Within PET-OMat-S (machine-learned potential), NaScTe$_{2}$ [R$\bar{3}$m, #166] is found to have a bulk modulus of 32 GPa. chalcopyrite-type LiPN$_{2}$ was studied in PBEsol, where its bulk modulus equals 140 GPa. Within PBEsol, PbZn3TeS3 [Pm] is found to have a bulk modulus of 52 GPa. Within PBEsol, ZrMoTi$_{2}$Si$_{4}$ [Pm, #6] is found to have a bulk modulus of 170 GPa. In2Ga3N5 [Imm2] was studied in r2SCAN, where its bulk modulus equals 168 GPa. Within HSE06, MgRuIrSn [F$\bar{4}$3m, #216] is found to have a bulk modulus of 193 GPa. SrMgSn [Pnma, #62] was studied in r2SCAN, where its bulk modulus equals 40 GPa. Within PBEsol, In3AlSb3As [Pmm2] is found to have a bulk modulus of 48 GPa.